Calculated properties

r2SCAN meta-GGA run on orthorhombic Mg2Pt2Sn in Immm, No. 71 finished: reflectance at 450 nm = 38 %, reflectance at 550 nm = 49 %, reflectance at 633 nm = 56 %, reflectance at 650 nm = 56 %
r2SCAN+rVV10 run on tetragonal CaIn2Bi in I-4m2, No. 119 finished: bare plasma frequency ω_pl = 4.62 eV, root-mean-square Fermi velocity = 7.60 ×10⁵ m/s, ρλ = 18.4 ×10⁻¹⁶ Ω m², minimum plasma frequency = 4.29 eV, maximum plasma frequency = 5.21 eV, resistivity–mean free path product along the best axis = 15.4 ×10⁻¹⁶ Ω m²
r2SCAN meta-GGA run on LaWN3 in P4mm finished: bare plasma frequency ω_pl = 1.26 eV, root-mean-square Fermi velocity = 3.42 ×10⁵ m/s, ρλ = 147 ×10⁻¹⁶ Ω m², minimum plasma frequency = 0.13 eV, maximum plasma frequency = 1.54 eV, resistivity–mean free path product along the best axis = 98.3 ×10⁻¹⁶ Ω m²
r2SCAN meta-GGA run on rhombohedral Sr3Pd7Au2 in R-3m, No. 166 finished: Fermi-level density of states = 0.43 per eV per atom
r2SCAN+U run on monoclinic Tl2CdCoF6 in P2/m, No. 10 finished: hole mass 25° off the a-axis = 14 m_e, hole eff. mass (b direction) = 24 m_e, effective mass of holes at an angle of 11° to [101] = 36 m_e
r2SCAN meta-GGA run on monoclinic CsTaV2O8 in P21/m, No. 11 finished: volume = 17.1 Å³/atom
r2SCAN meta-GGA run on tetragonal PtCuGa4 in P4/mmm, No. 123 finished: lightness (L*) = 83, colour parameter a* = 5, CIE 1976 b* coordinate = 5, chroma (C*_ab) = 7
r2SCAN meta-GGA run on V2Ni9Rh in P4/mmm finished: Fermi-level density of states = 0.65 per eV per atom
r2SCAN meta-GGA run on rhombohedral HgCd2O3 in R-3m, No. 166 finished: band-gap shift per unit pressure = 12.7 meV/GPa, calculated ∂E_g/∂(ln V) = -1.34 eV, calculated volume deformation potential of the minimum direct band gap = -1.56 eV, bulk modulus −V(∂P/∂V) = 106 GPa
r2SCAN meta-GGA run on LaNi3Zn2 in P6/mmm finished: Ni NQCC (absolute value) = 10.5 MHz, highest pure quadrupole resonance frequency of nickel = 5.51 MHz, EFG V_zz (Zn) = -6.37 ×10²¹ V/m², Zn quadrupolar asymmetry parameter η_Q = 0.00, Zn NQCC (absolute value) = 18.8 MHz, highest pure quadrupole resonance frequency of zinc = 5.63 MHz
r2SCAN meta-GGA run on K4Tl3MnO8 in C2/m finished: conduction-band effective mass at 6° from the a axis = 0.33 m_e, m_e*[010] = 0.38 m_e, m_e* (6° from c*) = 0.51 m_e
r2SCAN+rVV10 run on monoclinic K2TlInCl4 in P2/m, No. 10 finished: number of 3p electrons per potassium atom in filled states = 6.0, band center ε_3p − E_VBM of occupied K states = -12.40 eV, number of 6s electrons per thallium atom in filled states = 1.9, band center ε_6s − E_VBM of occupied Tl states = -3.58 eV, number of 6p electrons per thallium atom in filled states = 0.8, number of 5s electrons per indium atom in filled states = 1.9
r2SCAN meta-GGA run on monoclinic Bi3(Se2O5)(SeO3)3F in P21, No. 4 finished: B/G ratio = 1.54, longitudinal elastic wave velocity (v_l) = 3.20 km s⁻¹, speed of sound (transverse waves) = 1.89 km s⁻¹, mean sound velocity v_m = 2.09 km s⁻¹, Debye temperature = 245 K, minimum phonon thermal conductivity = 0.60 W/m·K
r2SCAN meta-GGA run on LaScO2Te in Cmcm finished: hole effective mass along the a axis = 0.37 m_e, hole eff. mass (c direction) = 0.39 m_e, hole eff. mass (b direction) = 2.7 m_e
r2SCAN meta-GGA run on monoclinic Sc6Te2S in C2/m, No. 12 finished: lightness (L*) = 74, colour parameter a* = -1, CIE 1976 b* coordinate = 8, chroma (C*_ab) = 8
r2SCAN meta-GGA run on tetragonal Mg3ZrPd12 in P4/mmm, No. 123 finished: Zr 4d contribution to N(E_F) in states per eV per Zr atom = 0.59, Pd 4d contribution to N(E_F) in states per eV per Pd atom = 0.78